Calculated properties

third transition state in the aqueous oxidation of the Ge-Si bond of Ge(OH)2F-SiH3 (a cluster model of SiGe) by peracetic acid, 3 further explicit waters, etchant at 1 mol/L, multistep oxidation; at this point: Ge-O forms, Ge-Si breaks, O-O breaks and H transfer by ωB97M-V/SMD//B3LYP-D4 → Ge(central)–Si(leaving) Wiberg index 0.66, intrinsic atomic orbital partial charge on the central germanium atom 1.23 e, IAO charge on the leaving Si 0.67 e, Ge-O WBO (bond being formed) 0.11
4H-SiC (P63mc), N on C's site next to a vacancy of Si, on the hexagonal site of C and the quasi-cubic site of Si, net spin 2 μB at charge -1 and 1 μB at charge -2 by r2SCAN (remark: from an extrapolated curve; such barriers missed their lab check, and real ones can be far lower) → classical barrier to electron trapping by the defect in charge state -1, from configuration-coordinate curves 0.17 eV
cobalt disilicide (Fm-3m), Os interstitial migration by optB86b-vdW on r²SCAN geometries (remark: not checked against measurements) → 3D migration barrier 2.59 eV, dissolution energy of Os at the rate-limiting saddle point (reference: bulk osmium) 3.11 eV
Cl-terminated Si(111) (one Cl per top-layer Si atom), surface Si atom (bonded to 3 Si, and to Si of the adsorbate; 1.9 Å below the adsorbate-free surface's top heavy atom) beside reacted Si2H6 (split into SiH3 (on Si) and ClH3Si (with Cl from the slab, with no bond to the surface)), coverage 0.87 per nm² by r²SCAN on r²SCAN+rVV10 geometries (remark: other products may be lower) → Q_Bader of Si (ground state) 0.00 e, final-state Bader charge of Si, including the core-hole charge -1.51 e
alpha-Al2O3 (R-3c), Ge on Al's site next to La on Al's site, charge +2, spin 1/2, about C1 symmetry, nucleus: O with 4 Al at 1.84 to 1.98 Å, 2.74 Å from the atom with the most spin by PBEsol on HSE06 geometries → ¹⁷O A_iso -2.52 MHz, A_dip(¹⁷O) (A∥ = A_iso + 2A_dip) -5.80 MHz, quadrupolar coupling constant χ of oxygen-17 1.96 MHz, net spin within the atom's Voronoi cell 0.035 electrons
anatase TiO2(001) hydroxylated to 4.7 terminal OH groups/nm², surface O atom (bonded to Ti, and to Ti of the adsorbate; accepting an H bond from O; 0.1 Å below the adsorbate-free surface's top heavy atom; one of 2 alike) beside the adsorbed product of the step O-H* + O-Ti(NEtMe)3* → (O)2Ti(NEtMe)2* + HNEtMe (earlier: Ti(NEtMe)4 binds at O-H and loses NEtMe as HNEtMe), coverage 0.78 per nm² by r²SCAN ΔSCF on r²SCAN+rVV10 geometries (remark: its lab check passed, but had no case like this; the real surface's full reconstruction is left out; the product may have lower forms) → EB(O 1s) (adsorbate-free surface E_vac = 0, calibrated to one experimental line) 535.77 eV, ΔEB(O 1s) relative to the substrate line 0.12 eV, initial-state contribution to the O 1s core-level shift relative to the substrate peak -0.17 eV, final-state contribution to the O 1s core-level shift relative to the substrate peak 0.29 eV
H2 adsorbed on Ni-terminated δ-Ni2Si(100) (axes b < a < c) precovered with 5.7 SiCl per nm², 1.05 nm² cell by rev-vdW-DF2 → shortest interfacial H–Ni bond, adsorbate H to surface Ni 1.65 Å, adsorbate H–H bond length 0.85 Å
m-hafnium oxide, Y_Hf-W_Hf pair, charge -1, spin 1, about C1 symmetry, nucleus: O with 1 W at 1.99 Å, 1 Hf at 2.03 Å and 1 Y at 2.29 Å, 1.99 Å from the atom with the most spin by r²SCAN on HSE06 geometries → quadrupolar coupling constant χ of oxygen-17 -2.62 MHz, net spin within the atom's Voronoi cell 0.066 electrons
Si-doped tetragonal Hf0.25Zr0.75O2 (P42/nmc) with 6.25% of the cation sites substituted, stress-free, one quasi-random Zr23Hf7Si2O64 cell by HSE06 (remark: the same calculation in r2SCAN+rVV10 missed its lab check; the tetragonal cell is distorted, and is tetragonal only on average) → mean static k value at fixed strain 48.6, minimum principal value of the static relative permittivity tensor at fixed strain 20.0, median principal value of the static relative permittivity tensor, constant strain 49.1, greatest principal value of the static relative permittivity tensor at zero strain change 76.7
zirconia (Pca2_1), polar orthorhombic structure, axes b < c < a, in shear on (001) along [100], other stresses relaxed by HSE06 on r²SCAN geometries (remark: the same calculation in r2SCAN missed its lab check; the functionals may not fail in the same way) → τ_ideal (est. at r2SCAN γ_peak) 4.01 GPa
a 6-layer stack of MoS2 in AbA BcB AbA CaC AbA BcB stacking, sites lettered from the bottom, anions in capitals by HSE06 on r²SCAN+rVV10 geometries (remark: not checked against measurements) → theoretical bandgap energy 1.47 eV
lone Mg adatom on stepped Au(111) at the B step (triangular microfacet) by PBEsol (remark: the same calculation in r2SCAN+rVV10 missed its lab check on metal adatoms) → E_ads at the step foot (vs. free atom, negative = bound) -3.005 eV
substitutionally In-doped MgZnO2 (Pmc21, 6.25% of Zn sites, 1.3×10²¹ cm⁻³), ordered alloy, periodic array of neutral dopants, at the undoped r2SCAN lattice, no spin-orbit coupling by HSE06 on r²SCAN geometries (remark: not checked against measurements) → scattering potential of the dopant for conduction electrons (product of cell volume and r.m.s. matrix element, wave vector change 0.74 Å⁻¹, 1.26 eV from the band edge) 190 eV Å³
perovskite BaZrO3:La,Li (1 La_Ba + 1 Li_Ba per 8 f.u.), lowest arrangement found, stress-free, space group Pm, pseudocubic axes a ≤ b ≤ c by PBEsol (remark: not checked against measurements) → lattice parameter a 4.140 Å, b lattice parameter 4.141 Å, lattice parameter c 4.173 Å, volume per f.u. 71.55 Å3, avg. ∠M–X–M (X = anion linking MX₆ octahedra) 165.1 degrees
ScF3(100) at its fivefold site, ligand transfer F* + SiHCl(CH3)2 → Cl* + SiHF(CH3)2, which hands Cl to a top Sc atom (originally bonded to 5 F), 1.62 nm² cell by r²SCAN+rVV10 → ZPE correction to the activation energy from the adsorbed state 0.00 eV, ZPVE correction to the saddle-point energy relative to isolated reactants 0.04 eV, change in zero-point energy on adsorption, before reaction 0.04 eV, reaction ZPE change, ΔZPE_rxn (separated products minus separated reactants) 0.01 eV
In2S3 bilayer of the α-In2Se3 type, fourfold side down over fourfold side up, going from AcBbA BcCaB to AcBbA CaAbC stacking by sliding, at +2% biaxial strain, sites lettered from the bottom, anions in capitals by r²SCAN+rVV10 (remark: not checked against measurements; a layer's own planes slip at some shifts, so it may keep its form only by symmetry) → line energy of a shear domain wall in the Frenkel-Kontorova model 0.733 eV/nm, tensile domain-wall energy per unit length in the FK model 1.332 eV/nm, width of a tensile stacking boundary according to the Frenkel-Kontorova model 5.90 nm
an extra In atom in hydrogenated amorphous silicon carbonitride (SiCN:H) with 21% H, charge +1, mean over cells' lowest sites by r2SCAN (remark: the glass is a bond-switching model; the guest binds to a flaw of the glass in some cells) → Bader partial charge of indium 0.76 e, total spin magnetic moment 0.0 Bohr magnetons
aqueous conversion of [Zr(C9H6NO)(OH)3(H2O)] (distorted octahedral, singlet, ligand bound by 1 phenolic O and 1 ring N) to [Zr(C9H7NO)(OH)4(H2O)] (octahedral, singlet, ligand bound by 1 phenolic O, protonated at ring N), balanced by liquid water; ligand, in any protonation state: 8-hydroxyquinolinate by PBE0-D3(BJ)/SMD//B3LYP-D4 with no outer waters (remark: not checked against measurements) → ΔG⦵ at 25 °C 27.7 kJ/mol
SiO2(0001) (α-quartz) with 9.7 geminal silanols/nm², post-modified with 4.2 HCl/nm², recoil ejection of HCl from the surface, kick along the outward normal to the group HCl as a whole, which has no covalent bonds to the surface and whose H lies 0.93 Å below the highest atom, 1.44 nm² cell at 0 K by r2SCAN → H-Cl bond distance internal to the group, pre-kick 1.31 Å, H-Cl distance at its nearest contact with the surface (before the kick) 2.08 Å, total QTAIM charge of the group prior to recoil -0.05 e, Bader charge on the kicked H atom before the kick 0.40 e
clean Ge(100)-p(2×2) with buckled dimers, F atom (bonded to Ge of the surface; one of 2 alike) of the adsorbed product of the step WF5* → WF4* + F* (earlier: WF6 dissociates at its bond to F), coverage 0.78 per nm² by r²SCAN ΔSCF on r²SCAN+rVV10 geometries (remark: its lab check passed, but had no case like this; the product may have lower forms; less sure, as electrons probably drifted into a level that the hole pulls down) → EB(F 1s) (adsorbate-free surface E_vac = 0, calibrated to one experimental line) 688.52 eV
OH⁻ attack on the Si–N bond of Si(SiH3)2(NH2)–NHSiH3 (SiRN cluster model) in water, 3 further explicit waters, etchant at 1 mol/L, associative path by ωB97M-V/SMD//B3LYP-D4 (remark: this method missed its lab check) → Gibbs energy of the third reaction intermediate (adduct) minus the summed Gibbs energies of the individual reactants at 25 °C 12.3 kJ/mol, ΔG(INT4) vs. separated reactants (adduct, 25 °C) 38.4 kJ/mol, Gibbs energy of the fifth transition state relative to the separated reactants (2 Si-N bonds break and H transfer, 25 °C) 38.7 kJ/mol, G_rel of the product complex (25 °C, reference: infinitely separated reactants) -25.2 kJ/mol
Al3Ti (I4/mmm), antisite disorder, D022 structure, long-range order parameter 0.75, where 1 is ordered and 0 random, begun with parallel moments by PBEsol (remark: relaxed without spin) → ρ 3.38 g/cc, ΔV/V0 vs. the defect-free crystal with equal site count (uncertainty ≥ 0.5 percentage points) 1.4 %
Zn0.67Mg0.33O with 2.08% cation-site Si doping compensated by 2.08% cation-site vacancies in the layered-hexagonal (h-BN-type) phase, layers held planar, stress-free, one quasi-random Zn30Mg16SiO48 cell by LDA (remark: not checked against measurements) → lattice parameter a 3.408 Å, lattice constant c 4.278 Å
amorphous ternary oxide containing indium and gallium in a mole ratio of 1 to 5, O atom (bonded to 1 In and 2 Ga; to 3 Ga without the defect; 2.69 Å from the defect) at an O vacancy holding one H (charge -1; as H on metal; the missing O was bonded to 1 In and 2 Ga; nearest metals In at 1.9 Å, Ga at 2.0 Å, Ga at 2.8 Å, Ga at 3.5 Å and Ga at 3.6 Å) by LAK on r²SCAN geometries (remark: such values missed their lab check; a learned potential made the glass; it may ionize in a larger cell; metals trap two of the electrons, and in HSE06 such forms are almost never as stable as charge +1; the sign means little, as η is near 1) → nuclear quadrupole coupling constant C_Q of ¹⁷O -4.93 MHz
protonolysis reaction TaH3I2(g) + H2(g) → TaH4I(g) + HI(g) by PBE0-D3(BJ)//ωB97X-D3(BJ) (remark: the same calculation in ωB97M-V missed its lab check on transition metals' reaction enthalpies) → 298 K reaction enthalpy 182.2 kJ/mol
clean GaAs(110) slab, Si atom (in H2ISi; bonded to 2 H and I, and to As of the surface) of reacted SiH2I2 (split into H2ISi (on As) and I (on Ga)), coverage 0.74 per nm² by PBEsol ΔSCF on r²SCAN+rVV10 geometries (remark: its lab check passed, but had no case like this; other products may be lower) → EB(Si 2p3/2) (adsorbate-free surface E_vac = 0, calibrated to one experimental line) 106.04 eV
tantalum diboride (P6/mmm), Cr diffusion via vacancies, on Ta's site, paired with a vacancy of Ta by RPBE on r²SCAN geometries (remark: the same calculation in r2SCAN missed its lab check) → activation energy of diffusion at a fixed vacancy concentration 5.06 eV
near-interface H interstitial in Al2O3/Ge(001), 0.2 Å into the Ge from interface 1, the upper (001) face of Ge against Al2O3, bonded to 1 O at charge +1, bonded to 1 Ge at charge -1 by HSE06 (remark: one site in one model; one charge is only metastable; not converged with the cell's size; its depth differs with its charge; this method missed its lab check; includes rebonding) → configuration coordinate displacement ΔQ for the +1/0 transition 13.0 amu^½ Å
amorphous In-Ga-Zn oxide (In:Ga:Zn = 1:3:2), O atom (bonded to 3 Ga and 1 Zn; 2.63 Å from the defect) at interstitial H (charge -1; as a hydroxyl; nearest metals Ga at 2.4 Å, Ga at 2.7 Å, Ga at 2.7 Å, In at 2.7 Å and In at 2.8 Å) by r2SCAN (remark: such values missed their lab check; a learned potential made the glass; metals trap two of the electrons, and in HSE06 such forms are almost never as stable as charge +1) → nuclear quadrupole coupling constant C_Q of ¹⁷O -2.70 MHz, ηQ 0.56
Cl in-diffusion saddle point for the Si termination of IrSi(011), axes b < a < c, 1.3 Cl atoms/nm², between its most stable site up to 2.15 Å deep and that 2.15 to 4.3 Å deep by rev-vdW-DF2 (remark: a whole plane shifted sideways, so it may depend on the slab's size; the saddle leads to a state with a displaced host atom) → height h of Cl above the top atoms of the bare surface -4.06 Å, Cl–Si NN distance 2.25 Å, Cl–Ir NN distance 2.34 Å, net charge on chlorine (Bader partitioning) -0.57 e
beta-silicon nitride, As_Si center, charge -3, As relaxed off the site, like an interstitial beside a vacancy, no free-carrier scattering, 1e20 defects/cm³ by PBEsol (partly with r²SCAN force constants) + T-matrix and Boltzmann transport (remark: the same calculation in r2SCAN missed its lab check on dopants that give free carriers; the defect's scattering is probably a little low; this method makes the pure crystal's conductivity far too high) → average phonon-defect scattering rate at 2 THz due to force-constant changes only 2.2 ns⁻¹, average phonon-defect scattering rate at 3 THz due to force-constant changes only 32 ns⁻¹, average phonon-defect scattering rate at 4 THz due to force-constant changes only 160 ns⁻¹, average phonon-defect scattering rate at 6 THz due to force-constant changes only 220 ns⁻¹, average phonon-defect scattering rate at 8 THz due to force-constant changes only 240 ns⁻¹, average phonon-defect scattering rate at 12 THz due to force-constant changes only 200 ns⁻¹
clean Co(0001), C atom (bonded to 3 H and C) of intact adsorbed butanal, coverage 1.19 per nm² by r²SCAN+rVV10 → length of the C–H bond 1.09 Å, bond distance R(C–C) 1.52 Å, height along the surface normal, measured from the adsorbate-free slab's topmost heavy atom 4.9 Å